With r2SCAN+rVV10, we obtain for a freestanding (101)-oriented HfO<sub>2</sub> thin film 8 cation layers thick, cut from the ferroelectric orthorhombic Pca2_1 phase (polar axis c, with 3 H2O taken up on each face per 36 Å² cell) (remark: not checked against measurements; it may have no barrier to the lower form; sensitive to the arrangement of H; only metastable; the k-mesh can miss a band edge) a bulk-based EA of the positively polarized surface of -0.49 eV and an electron affinity χ of the negatively poled surface, referenced to the bulk conduction band minimum of 2.61 eV.
With r2SCAN+rVV10, we obtain for a free-standing (111) film of 2 cation layers cut from brookite (Pbca) TiO2 (indexed on a 9.2 × 5.4 × 5.1 Å cell, bare) (remark: not checked against measurements; the k-mesh can miss a band edge) an EA (bulk band edge, higher-vacuum-level surface) of 4.69 eV and a bulk-referenced electron affinity (lower-vacuum-level side) of 4.58 eV.
Calculations on a free-standing (112) slab of tetragonal (P42/nmc) Hf<sub>0.5</sub>Zr<sub>0.5</sub>O<sub>2</sub> with 8 cation layers (indexed on a 3.6 × 3.6 × 5.2 Å cell, Hf and Zr in alternate planes, at -1.5% biaxial strain, bare) with one-shot HSE06 on r2SCAN+rVV10 orbitals and geometries (remark: not checked against measurements; the k-mesh can miss a band edge) yield an EA (bulk band edge, higher-vacuum-level surface) of 1.91 eV and a bulk-referenced electron affinity (lower-vacuum-level side) of 1.85 eV.
Calculations on a freestanding (101)-oriented ZrO<sub>2</sub> thin film 6 cation layers thick, cut from the ferroelectric orthorhombic Pca2_1 phase (polar axis c, bare) with one-shot HSE06 on r2SCAN+rVV10 orbitals and geometries (remark: not checked against measurements; it may have no barrier to the lower form; only metastable; the k-mesh can miss a band edge) yield a bulk-based EA of the positively polarized surface of 0.97 eV and an electron affinity χ of the negatively poled surface, referenced to the bulk conduction band minimum of 2.45 eV.